Computed values

Q: What does DFT (PBEsol) give for PtSr2H4 in I4/mmm, #139 (biaxial ε∥ = +1%, (001) plane)?
A: The theoretical smallest direct gap is 1.314 eV.